{"formula": "Sc4TiO4Se4 (100) surface", "sg": "C2/m, No. 12", "case": "6.6 Å thick", "xc": "HSE", "electronic density of states near the Fermi level (within about 0.2 eV) [states/eV per atom]": 0.261}
{"formula": "Y3Te2Se (110) surface", "sg": "I4/mmm, No. 139", "case": "5.9 Å thick", "xc": "HISS", "electronic density of states near the Fermi level (within about 0.2 eV) [states/eV per atom]": 0.326}
{"formula": "Hf3Zr3AuSb2", "sg": "P-62m", "case": "(10-10) surface, 13.3 Å film", "xc": "EV93", "electronic density of states near the Fermi level (within about 0.2 eV) [states/eV per atom]": 1.028}
{"formula": "Pt2Al", "case": "(100) film, about 11 Å thick, with Au for the outermost Pt", "xc": "HSE", "electronic density of states near the Fermi level (within about 0.2 eV) [states/eV per atom]": 0.325}
{"formula": "Ta2VW3", "sg": "P4/mmm", "case": "(110) surface, 6.7 Å film", "xc": "HSE", "electronic density of states near the Fermi level (within about 0.2 eV) [states/eV per atom]": 0.800}
{"formula": "Nb2WS6", "sg": "C2/m, No. 12", "xc": "DFT-LDA", "remark": "doubtful", "electronic density of states near the Fermi level (within about 0.2 eV) [states/eV per atom]": 0.332}
{"formula": "NiAu4Zn3", "sg": "P4/mmm, No. 123", "xc": "AM05", "electronic density of states near the Fermi level (within about 0.2 eV) [states/eV per atom]": 0.386}
{"formula": "PtNiSb4 (110) surface", "sg": "P2/m, No. 10", "case": "12.6 Å thick", "xc": "WC", "electronic density of states near the Fermi level (within about 0.2 eV) [states/eV per atom]": 0.330}
{"formula": "ε-Cu3Sn", "sg": "Pmmn", "case": "(001) surface, 14.3 Å film", "xc": "r²SCAN", "electronic density of states near the Fermi level (within about 0.2 eV) [states/eV per atom]": 0.346}
{"formula": "WNi2Cu (110) surface", "sg": "P4/mmm, No. 123", "case": "7.5 Å thick", "xc": "r2SCAN+rVV10", "electronic density of states near the Fermi level (within about 0.2 eV) [states/eV per atom]": 0.656}
{"formula": "Nb2RuAl3 (10-10) surface", "sg": "P6_3/mmc, No. 194", "case": "4.5 Å thick", "xc": "r2SCAN+SOC", "electronic density of states near the Fermi level (within about 0.2 eV) [states/eV per atom]": 0.508}
{"formula": "Y3FeAg", "sg": "P21/m", "case": "(010) surface, 7.6 Å film", "xc": "r²SCAN", "electronic density of states near the Fermi level (within about 0.2 eV) [states/eV per atom]": 1.058}
{"formula": "La6In2N", "sg": "Fm-3m", "case": "(111) surface, 17.5 Å film", "xc": "r²SCAN", "electronic density of states near the Fermi level (within about 0.2 eV) [states/eV per atom]": 0.970}
{"formula": "W2RuNi2Si4 (11-20) surface", "sg": "P3m1, No. 156", "case": "5.9 Å thick", "xc": "r²SCAN", "electronic density of states near the Fermi level (within about 0.2 eV) [states/eV per atom]": 0.622}
{"formula": "Ir2Si (100) surface", "sg": "Pnma, No. 62", "case": "13.1 Å thick", "xc": "r2SCAN+SOC", "electronic density of states near the Fermi level (within about 0.2 eV) [states/eV per atom]": 0.574}
{"formula": "CoSeBr", "sg": "Pmmn", "case": "sheet, 2 layers", "xc": "rVV10", "electronic density of states near the Fermi level (within about 0.2 eV) [states/eV per atom]": 0.353, "maximum site-projected spin moment [μB]": 0.134}
{"formula": "ZrCuGa (100) surface", "sg": "Pnma, No. 62", "case": "9.7 Å thick", "xc": "HSE", "electronic density of states near the Fermi level (within about 0.2 eV) [states/eV per atom]": 0.635}
{"formula": "HfMoGe (100) surface", "sg": "Pnma, No. 62", "case": "7.0 Å thick", "xc": "HSE", "electronic density of states near the Fermi level (within about 0.2 eV) [states/eV per atom]": 0.514}
{"formula": "Sc2HfP2 (100) surface", "sg": "P4/mbm, No. 127", "case": "13.8 Å thick", "xc": "HSE", "electronic density of states near the Fermi level (within about 0.2 eV) [states/eV per atom]": 0.560}
{"formula": "LaYAgZn (110) surface", "sg": "P4mm, No. 99", "case": "10.2 Å thick", "xc": "GGA-PBEsol", "electronic density of states near the Fermi level (within about 0.2 eV) [states/eV per atom]": 1.101}
{"formula": "La6CN2 (110) surface", "sg": "P-1, No. 2", "case": "12.4 Å thick", "xc": "DFT-LDA", "remark": "doubtful: the cells may differ in a second way, such as a distortion that only some of them made, so their differences needn't come from the stated change", "electronic density of states near the Fermi level (within about 0.2 eV) [states/eV per atom]": 1.048}
{"formula": "Ta3V2C5 (110) surface", "sg": "I4/mmm, No. 139", "case": "8.7 Å thick", "xc": "optPBE-vdW", "electronic density of states near the Fermi level (within about 0.2 eV) [states/eV per atom]": 0.560}
{"formula": "MoPt2Si2Ge", "case": "(010) thin film, with a thickness of about 9 Å, orientation given in the ordered crystal's own axes", "xc": "optB88-vdW", "electronic density of states near the Fermi level (within about 0.2 eV) [states/eV per atom]": 0.526}
{"formula": "Co3Ag2Al (100) surface", "sg": "C2/m, No. 12", "case": "8.1 Å thick", "xc": "SOGGA", "electronic density of states near the Fermi level (within about 0.2 eV) [states/eV per atom]": 1.025, "spin polarisation near the Fermi level [%]": -65.29, "maximum site-projected spin moment [μB]": 1.696}